First-principles data

## Zn₂ScSbO₆ (R3)
DFT (r2SCAN) results
highest polar longitudinal frequency: 732 cm-1

## PrZr₃F₁₅ (R3m)
DFT (r2SCAN) results
highest polar longitudinal frequency: 664 cm-1

## MgSnF₄ (P1̄)
DFT (r2SCAN) results
highest polar longitudinal frequency: 560 cm-1

## PtP2O6F2 (P-3)
r²SCAN and r²SCAN+rVV10 results
highest polar longitudinal frequency: 1187 cm-1

## BaMn(SO₄)₂ (P321)
r²SCAN+U and HSE06 results
highest polar longitudinal frequency: 1216 cm-1

## AgAlGe₂O₆ (C2/c)
DFT (r2SCAN) results
highest polar longitudinal frequency: 1035 cm-1

## Bi2Ge2Te5 (R3m)
r²SCAN and r²SCAN+rVV10 results
highest polar longitudinal frequency: 182 cm-1

## K₂PdP₂ (Cmcm)
r²SCAN and r²SCAN+rVV10 results
highest polar longitudinal frequency: 468 cm-1

## Bi₂Te₃ (bismuth telluride) (R3m)
r²SCAN and r²SCAN+rVV10 results
highest polar longitudinal frequency: 147 cm-1

## KSr(BH₄)₃ (Pna2₁)
DFT (r2SCAN) results
highest polar longitudinal frequency: 2451 cm-1

## Ag₂CdGeTe₄ (I4̄)
r²SCAN and r²SCAN+rVV10 results
highest polar longitudinal frequency: 221 cm-1

## Ca₃HfZr₂N₆ (C2/m)
DFT (r2SCAN) results
highest polar longitudinal frequency: 615 cm-1

## Ba3Ga2N4 (Pnna)
DFT (r2SCAN) results
highest polar longitudinal frequency: 611 cm-1

## Ca₂Fe(PO₄)₂·4H₂O (P1̄)
r²SCAN+U and HSE06 results
highest polar longitudinal frequency: 3346 cm-1

## BaSrZn2O2Te2 (P3m1)
DFT (r2SCAN) results
highest polar longitudinal frequency: 584 cm-1

## Na₅TaO₅ (C2/c)
DFT (r2SCAN) results
highest polar longitudinal frequency: 764 cm-1